Simulation summary

According to ωB97X-D3(BJ), gaseous InH2(OEt)⁻ (doublet, anion of: ethoxodihydridoindium) has a ZPVE of 2.159 eV.